amorphous In-Zn-O with In:Zn = 1:5, O atom (neighbours Zn at 1.90 Å (which has 4 O), Zn at 1.93 Å (4 O), In at 2.04 Å (4 O); 2.77 Å from the defect) at an O vacancy holding two H (charge 0; as two H on metals; the missing O was bonded to 3 In; nearest metals In at 2.0 Å, In at 2.3 Å, In at 2.8 Å, Zn at 3.5 Å and Zn at 3.6 Å); r2SCAN (remark: such values missed their lab check; a learned potential made the glass); ¹⁷O quadrupolar coupling constant C_Q 4.73 MHz; asymmetry parameter η of the electric field gradient tensor 0.34
C_Si in PtSi(011) (Si termination, depth 3.1 Å), b < a < c setting, C relaxes off-site; rev-vdW-DF2; z(C) − z(top atoms of clean surface) -2.76 Å; shift of C from its lattice site 0.81 Å; nearest-neighbor C–Pt distance 2.04 Å; atoms-in-molecules (AIM) charge of carbon -0.30 e; greatest distance moved by a host atom 0.57 Å
Mo (Im-3m), (100) cleavage, interlayer spacing 1.58 Å at the cleavage plane; r2SCAN+rVV10 on r2SCAN geometries (remark: not checked against measurements; r2SCAN probably overstates the clean faces' magnetism); Griffith work of fracture after relaxation in a 1×1 in-plane cell (both fracture surfaces together) 7.69 J m-2; ideal work of separation W$_{sep}$ to create two unrelaxed surfaces 8.29 J m-2; σ$_{max}$ of the rigid traction–separation curve (estimated at the r²SCAN peak position) 45.2 GPa
a-InGaZnO$_4$ at a low density of 4.75 g/cm³, O atom (neighbours Ga at 1.89 Å (which has 4 O), In at 2.10 Å (4 O), In at 2.14 Å (3 O); 2.63 Å from the defect) at an O vacancy holding one H (charge 0; as H on metal; the missing O was bonded to 2 In and 1 Ga; nearest metals Ga at 1.6 Å, In at 2.3 Å, In at 3.2 Å, Ga at 3.3 Å and In at 3.6 Å); LAK on r2SCAN geometries (remark: not checked against measurements; a learned potential made the glass; this form is never the stable one in HSE06); isotropic ¹⁷O hyperfine constant a$_{iso}$ -109 MHz; smallest-magnitude principal component of the oxygen-17 hyperfine interaction -97.0 MHz; principal ¹⁷O hyperfine coupling constant of intermediate magnitude -98.0 MHz; principal ¹⁷O HFCC (largest in magnitude) -131 MHz
single Ru atom adsorbed on the W(110) surface at a biaxial tensile strain of 3%; RPBE (remark: the same calculation in r2SCAN+rVV10 missed its lab check on metal adatoms); E$_{ads}$ (vs. isolated atom, negative = bound) -6.266 eV
reaction Si3H8* + Cl* → SiH3SiH2SiH2* + HCl* on Si-terminated C54-TiSi2(111) precovered with 10.3 Cl per nm², supercell area of 1.36 nm²; optB88-vdW//rev-vdW-DF2 (remark: the same calculation in rev-vdW-DF2 missed its lab check on clean surfaces' barriers; the layer has a lower arrangement that the search missed; the barrier may be too high, as the path starts above the reactants' lowest state; the surface itself rearranges; may include a further rebuilding of the surface; it binds differently on the clean surface); transition-state destabilization relative to the clean surface, both energies referenced to the gas (positive = less stable) 2.32 eV
interstitial Cu at the Σ7 (321)[-111] symmetric tilt grain boundary in diamond-cubic Si, q = +1, areal solute density of 1 per 1.66 nm²; r2SCAN (remark: not checked against measurements; no finite-size charge correction); E$_{seg}$,min (from a bulk Si interstitial site, negative if bound) -0.48 eV
alpha-Al$_2$O$_3$ (R-3c), Ni-on-Al substitution (NiAl), net charge: -1, number of unpaired electrons: 2; PBEsol; smallest eigenvalue of the on-site force-constant matrix of Ni 14.8 eV/Å²; intermediate principal on-site spring constant k$_{mid}$ of nickel 17.9 eV/Å²; maximum principal value of the onsite force-constant tensor Φ$_{ii}$ of the nickel atom 17.9 eV/Å²
interstitial hydrogen in amorphous indium gallium oxide (In:Ga = 1:2), site average; DD-PBE0 + transition-state theory with r2SCAN prefactors (remark: a learned potential made the glass; not checked against measurements; in r2SCAN it would probably ionise first at some sites); log10 of the hop rate (s⁻¹) for the lowest-barrier H jump between metal atoms, charge state -1, 100 °C 0.7; log10 of the hop rate (s⁻¹) for the lowest-barrier H jump between metal atoms, charge state -1, 250 °C 4.2; log10 of the hop rate (s⁻¹) for the lowest-barrier H jump between metal atoms, charge state -1, 400 °C 6.2
the aqueous cleavage of the Ti-N bond of Ti(OH)3-NHTi(OH)3 (a cluster model of the oxidised surface of a nitride of Ti) by H3PO4, 3 further explicit waters, etchant at 1 mol/L, a path on which the metal first binds the new group; ωB97M-V/SMD//B3LYP-D4 (remark: this method missed its lab check; includes the metal's uptake of water; the metal may hold too few waters; forms with a further bridge, which can be much lower, were left out); electronic energy of the reactant complex relative to the isolated reactants -89.1 kJ mol⁻¹; electronic energy of the first transition state (Ti-O bond formation) relative to the separated reactants -88.4 kJ mol⁻¹; electronic energy ΔE of the intact-bond intermediate with a new non-aqua ligand on the metal, measured from the isolated reactants -153.1 kJ mol⁻¹; electronic energy ΔE of the second TS (rupture of the Ti–N bond) measured from the separated reactants -90.1 kJ mol⁻¹; electronic energy ΔE of the product complex referenced to the free reactants -142.6 kJ mol⁻¹
one Al atom on a perfect GaS monolayer without a substrate; r2SCAN+rVV10 (remark: not checked against measurements); energy barrier for passing through the monolayer from the landing site 1.22 eV
B$_4$C (Cm), N-on-C substitution (NC), site 2a, first coordination shell 4 × B, average site–B distance 1.56 Å; r2SCAN with HSE06 band edges (remark: the host's gap may be too narrow; this method missed its lab check); (+/-) level relative to the valence band maximum 2.70 eV; (+/-) level's depth below the conduction band minimum 1.09 eV
dehydrated amorphous SiO$_2$ with strained, exposed Si sites and 1.4 free OH/nm², C atom (in C3H8N; bonded to 3 H and C) of reacted Zr(NEtMe)4 (split into C9H24N3Zr (on O and Si) and C3H8N (on Si)), 0.69 nm⁻² coverage; PBEsol ΔSCF on r2SCAN+rVV10 geometries (remark: its lab check passed, but had no case like this; one small patch, and a learned potential made the glass; the surface is metastable, as it has a lower form; other products may be lower); BE(C 1s) relative to E$_{vac}$ of the surface prior to adsorption (single-line experimental calibration) 289.79 eV
transition state of the gas-phase protolysis Ir(EtCp)(cod) + HCl → Ir(cod)Cl + EtCpH, singlet path; EtCpH: 1-ethylcyclopentadiene, cod: 1,5-cyclooctadiene; ωB97X-D3(BJ); H···C separation in the nascent bond 1.20 Å; Mayer bond index for the forming H-C bond 0.68
D022 Al3Hf (I4/mmm), D022 structure; PBEsol (remark: not checked against measurements); ρλ along the a axis at constant λ 14.8 ×10⁻¹⁶ Ω m²; resistivity–mean free path product for transport along c, constant-λ approximation 16.0 ×10⁻¹⁶ Ω m²; orientation-averaged ρ₀λ figure of merit in the constant-mean-free-path approximation 15.2 ×10⁻¹⁶ Ω m²
gas-phase dissociation Si(O)MeCl → SiOCl + CH3; B2GP-PLYP-D3(BJ)//ωB97X-D3(BJ) (remark: not checked against measurements); BDE(0 K) 3.59 eV
reaction Ti(C2H5)CpCl2* → TiCpCl2* + C2H5* on Al-terminated Al3Ti(110); harmonic transition-state theory on RPBE//rev-vdW-DF2 (remark: the barrier may be far too high, as the path may not begin at the reactant's lowest pose); log10(k$_{rev}$/s⁻¹) at 300 °C, per site at unit coverages -0.9
polar orthorhombic HfO$_2$ (Pca2$_1$), interstitial Cu (Cu$_\text{i}$); r2SCAN (remark: this charge state isn't settled); Bader charge of the Cu atom in charge state -3 -0.08 e
monoclinic (P21/c) HfO2 with Si on 6.25% of the cation sites, clamped to the polar phase's (111) plane at 0% biaxial strain, in its own lowest orientation, one quasi-random Hf30Si2O64 cell; r2SCAN+rVV10 (remark: the monoclinic phase is strongly distorted); average Bader charge of Si 3.30 e; average Bader charge of Hf 2.73 e; average Bader charge of O -1.38 e
the reaction SiCl2* → SiCl* + Cl* on Rh(111) precovered with 7.9 CO per nm², 1.01 nm² cell; harmonic transition-state theory on RPBE//rev-vdW-DF2 (remark: any barrier to entering the layer is left out); log10 of the reactive sticking coefficient at 300 °C, neglecting site blocking by the layer 0.0
amorphous SiBCN with 8% H (modelled as Si28B24N54C8H10), one CH4 molecule, at one cell's bottleneck, in a ring of 4 Si, 3 B and 7 N atoms, centred 1.54 Å from the nearest atom of the undisturbed glass, closest contact H to B 1.56 Å; r2SCAN on r2SCAN+rVV10 geometries (remark: not checked against measurements; the glass is a bond-switching model; for the intact gas, which may also react with the glass; counted from a lower form of the glass); E$_{TS}$ − E$_{min}$ for diffusion (TS: highest point of the easiest path through the glass, min: lowest-energy site) 4.98 eV
gas-phase silylation ScCp3 + SiH4 → Sc(SiH3)Cp2 + CpH; PBE0-D3(BJ)//ωB97X-D3(BJ) (remark: not checked against measurements; the saddle lies below the separated products); enthalpy of activation at 298 K (singlet pathway, from separated reactants) 74.8 kJ mol⁻¹
the reactant complex of the gas-phase oxidative addition Ir(Me-amd)(CO) + NH3 → IrH(Me-amd)(NH2)(CO), singlet; Me-amd: N,N'-dimethylacetamidinate; r2SCAN-D4//ωB97X-D3(BJ) (remark: not checked against measurements); enthalpy relative to the separated reactants at 298 K -163.6 kJ mol⁻¹
the aqueous cleavage of the Si-H bond of SiH(SiH3)2-H (a cluster model of silicon) by NH3, 3 further explicit waters, etchant at 1 mol/L, direct path with no adduct; DLPNO-CCSD(T)/CBS//B3LYP-D4 plus ωB97M-V/SMD solvation (remark: this method missed its lab check; the change with temperature is unreliable; rough, as its top isn't a saddle); log10 of the per-bond transition state theory rate in s⁻¹ at 80 °C in 1 M etchant -15.2
bare Si$_{0.5}$Ge$_{0.5}$(001)-2×1 surface, epitaxially strained to silicon (−2.0%), reaction B (adatom) + Si (top layer) → B (top layer) + Si (adatom) (an adatom's exchange into the top layer), 2.36 nm² supercell; rev-vdW-DF2//r2SCAN+rVV10 (remark: not checked against measurements; one random arrangement of the alloy); ΔE$_{rxn}$ -0.55 eV; reaction energy into the product at the optimal site identified -0.67 eV
gas-phase ion-pair formation e⁻ + RhCp(CO)(N2) → RhCp(CO)⁻ + N2⁺ + e⁻; B2GP-PLYP-D3(BJ)//ωB97X-D3(BJ) (remark: not checked against measurements); thermochemical threshold at 0 K 15.14 eV
amorphous SiN:H network in which H makes up 20% of the atoms (Si$_{44}$N$_{62}$H$_{26}$ cell), reaction Si-H + H2O → Si-OH + H2 of one molecule with one Si-H bond, lowest identified by screening such bonds; r2SCAN on r2SCAN+rVV10 geometries (remark: the same calculation in r2SCAN+rVV10 missed its lab check on reaction energies; the glass is a bond-switching model); energy of reaction (referenced to the free gas and pristine glass, with the byproduct desorbed to the gas phase, negative when favorable) -1.35 eV
isolated neutral Ti–Ta atom pair, state: lowest found, ratio: interaction energy / unscreened nuclear repulsion energy; scalar-relativistic r2SCAN (remark: not checked against measurements; r2SCAN's free Ti atom has a configuration that isn't the lowest in CCSD(T); lacks spin-orbit coupling, which matters here); screening function at an interatomic distance of 1.6 Å 0.000151; screening function at an interatomic distance of 1.8 Å -0.000132; screening function at an interatomic distance of 2 Å -0.000219
Al(CH$_3$)I$_2$ on Cu(111); optB88-vdW//rev-vdW-DF2 (remark: the same calculation in rev-vdW-DF2 missed its lab check on binding energies); harmonic ΔG$_{ads}$ at 200 °C, 10 Pa -0.87 eV; harmonic ΔG$_{ads}$ at 300 °C, 10 Pa -0.61 eV; harmonic ΔG$_{ads}$ at 400 °C, 10 Pa -0.35 eV
cubic InP (F-43m), N-on-P substitution (NP), charge-neutral; r2SCAN; on-site IFC of N (isotropic) 10.6 eV/Å²
amorphous In-Zn oxide (In:Zn = 1:1), O atom (bonded to 3 In and 1 Zn; 3.63 Å from the defect) at an O vacancy holding two H (charge +2; as one H on metal and a hydroxyl; the missing O was bonded to 2 In and 1 Zn; nearest metals Zn at 1.9 Å, In at 2.0 Å, In at 2.3 Å, In at 3.2 Å and In at 3.4 Å); r2SCAN (remark: not checked against measurements; a learned potential made the glass; without the cell's charged background, about 0.2 eV higher per unit of positive charge; with the core hole its sign may differ); initial-state contribution to the O 1s binding energy shift from the average over O atoms in the defect-free film 0.20 eV; O 1s binding energy shift without final-state effects, relative to the same atom in the absence of the defect 0.28 eV
zinc blende Al0.83Sc0.17N with La on 2.08% of the cation sites, stress-free, one quasi-random Al39Sc8LaN48 cell; r2SCAN+rVV10; cell volume per cation 22.37 Å³